MgHf3N4 (I4/mmm)
functional: r2SCAN
energy of formation: -1.81 eV/atom

Ca3Cu8Sn4 (P63mc), (10-10) slab
functional: r2SCAN
work function: 2.90 eV

BeNi7Sn8(BO3)16 (R-3)
functional: r2SCAN+U
energy of formation: -2.22 eV/atom

dysprosium chromite (Pnma)
functional: r2SCAN+rVV10
energy of formation: -3.31 eV/atom